Rh adatom on RhSi(001) (MnP-type, Si-terminated), ideal surface with the energetically preferred termination; r2SCAN (remark: this method missed its lab check on pure metals' adatoms; its lowest form is Si vacancy plus Si adatom plus Rh adatom; a lower path may exist; may depend on the cell's size; this ideal face wouldn't be stable in equilibrium); migration energy perpendicular to [010] 1.92 eV; E_a of diffusion ⊥ [010], formation energy included, stoichiometric crystal at 300 °C 2.12 eV; migration energy perpendicular to [010] referenced to the lowest metastable state on the path 1.67 eV
the gas-phase oxidative addition RhCp(CO) + Si2H6 → Rh(SiH3)2Cp(CO); collision theory for hard spheres 5 Å across (remark: not checked against measurements; no saddle was found, and the real rate may be far lower; may be far slower at low pressure); log10 of an upper bound on the high-pressure-limit rate coefficient in cm³ molecule⁻¹ s⁻¹ at 100 °C -9.5; log10 of an upper bound on the high-pressure-limit rate coefficient in cm³ molecule⁻¹ s⁻¹ at 200 °C -9.4; log10 of an upper bound on the high-pressure-limit rate coefficient in cm³ molecule⁻¹ s⁻¹ at 300 °C -9.4; log10 of an upper bound on the high-pressure-limit rate coefficient in cm³ molecule⁻¹ s⁻¹ at 400 °C -9.4
dissociation of TaF₅ into TaF₄ and F in the gas phase; PBE0-D3(BJ)//ωB97X-D3(BJ) (remark: not checked against measurements); bond dissociation energy (BDE) at 0 K 5.88 eV
a-InGaZnO₄ (cooling rate 3 K/ps), In atom (bonded to 6 O; 3.28 Å from the defect) at an O vacancy (charge 0; the missing O was bonded to 3 In and 1 Zn; nearest metals Zn at 1.7 Å, In at 1.8 Å, In at 2.6 Å, In at 3.1 Å and In at 3.3 Å); HSE06 on r²SCAN geometries (remark: such values missed their lab check, which had only other elements; a learned potential made the glass); ¹¹⁵In NMR quadrupolar coupling parameter C_Q -201 MHz
unsupported (111) nanosheet comprising 2 cationic layers of orthorhombic Pca21-ZrO₂, c-axis polarization, 46 Å² cell, 4 H₂O added to each surface, 1 H⁺ relocated from the positively poled to the negatively poled surface; r²SCAN+rVV10 (remark: not checked against measurements); interplanar spacing of cation planes 1 and 2, indexed from the surface the polarization points toward 2.964 Å
I in place of one Ru atom 4.2 Å below the Al/Ru-terminated RuAl(110) surface; rev-vdW-DF2; vertical offset of I above the highest atoms of the clean substrate -3.97 Å; I off-centering distance 0.25 Å; nearest I–Ru separation 2.74 Å; nearest I–Al separation 2.77 Å; Bader charge on I -0.65 e; maximum atomic displacement d_max in the host 0.40 Å
HCOOH adsorbed on the Mo(110)(2×1)-O surface with O in threefold hollows at 1/2 ML, coverage 0.89 per nm², reacted: split into CHO2 (on Mo) and H (on O), 1 O-H bond opened; rev-vdW-DF2 (remark: not checked against measurements; other products may be lower); reactive adsorption energy E_ads vs. gas-phase adsorbate (more negative = stronger binding) -1.36 eV
gas-phase dissociative electron attachment e⁻ + ZnCl2(NCMe) → ZnCl(NCMe) + Cl⁻, NCMe: acetonitrile; PBE0-D3(BJ)//ωB97X-D3(BJ) (remark: not checked against measurements); thermodynamic threshold (T = 0 K) 1.00 eV
gaseous GeHFCl2, name: dichlorofluorogermane; PBE0-D3(BJ)//ωB97X-D3(BJ); vertical ionization energy 11.83 eV
(010)-oriented monoclinic HfO₂ between two (001)-oriented TiN electrodes, Ti vacancy (in the electrode's outer plane; nearest its centre are N at 2.1 Å, N at 2.2 Å and N at 2.2 Å) in a stack; PBEsol on r²SCAN geometries (remark: atoms' shifts narrowly missed their lab check; one small model of the interface; the stack has a lower, rebuilt form); change in initial-state Ti 2p binding energy caused by the defect at one atom 2.8 Å from its centre 0.08 eV; change in initial-state O 1s binding energy caused by the defect at one atom 2.8 Å from its centre -0.38 eV; initial-state Ti 2p core-level shift (CLS) in binding energy due to the defect for a single atom at 2.9 Å from its centre (lower in value of 2 inequivalent sites there) -0.01 eV; defect-induced Ti 2p BE shift without final-state effects (one atom 2.9 Å from the defect center, higher signed value of the 2 site types there) 0.10 eV; initial-state Ti 2p core-level shift (CLS) in binding energy due to the defect for a single atom at 3.0 Å from its centre (lower in value of 2 inequivalent sites there) -0.02 eV; defect-induced Ti 2p BE shift without final-state effects (one atom 3.0 Å from the defect center, higher signed value of the 2 site types there) 0.06 eV
the gas-phase dissociation Sn(SH)2⁺ → Sn(SH) + SH⁺; ωB97M-V//ωB97X-D3(BJ) (remark: not checked against measurements); fragmentation energy at 0 K 4.66 eV
adsorbate-free W(100), one impact of a neutral 8 eV He atom, incident along the normal, on a line that passes 0.35 Å from W 1.5 Å below the top and 1.87 Å from W 3.1 Å below the top, slab at 0 K, depths below the host's highest atom, negative above it; r²SCAN molecular dynamics (remark: one trajectory, not a mean); slab kinetic energy at 22.7 fs 0.33 eV; slab kinetic energy at 28.2 fs 0.58 eV; slab kinetic energy at 32.8 fs 0.73 eV; slab kinetic energy at 36.6 fs 0.71 eV; slab kinetic energy at 43.8 fs 0.60 eV; slab kinetic energy at 47.3 fs 0.54 eV